Simulation summary

formula & space group & functional & result \\
\hline
CuAl2Cl8 & P21/c & hybrid DFT (HSE06) & theoretical direct band gap 2.93 eV \\
CdZnS2 & I-42d & hybrid DFT (HSE06) & theoretical direct band gap 2.60 eV; theoretical band gap including spin-orbit coupling 2.59 eV \\